Calculated properties

Task: estimate the B3LYP result for CuDy₂BaO₅ in Pnma, orthorhombic (remark: 4f levels left out).
Answer: calculated band gap 3.7 eV

Task: estimate the HSE06 result for KZn₄B₃O₉ in P2/c, monoclinic.
Answer: unit-cell edge length a 6.952 angstrom, cell length b 5.004 angstrom, cell parameter along the c axis 12.711 angstrom and β 93.86 deg

Q: What does r2SCAN+rVV10, corrected for spin-orbit coupling give for ZnTmCsTe₃ in Cmcm, orthorhombic (remark: 4f levels left out)?
A: The calculated smallest direct gap is 1.48 eV.

Task: estimate the r2SCAN+rVV10 with independent particles and HSE06's gap, where absorption reaches 1 per μm result for chalcopyrite InLiTe₂ (based on the r²SCAN-rVV10 crystal structure).
Answer: calculated optical gap 2.39 eV
Experiment gives InLiTe2 (I-42d) a band gap of 1.5 eV (tetragonal, direct).